Simulation summary

compound & system & method & magnetization M [Bohr magnetons per atom] \\
\hline
BaCaZn & (110)-oriented slab, ~11 Å thick, outermost Ba replaced by Eu & HISS & 1.25 \\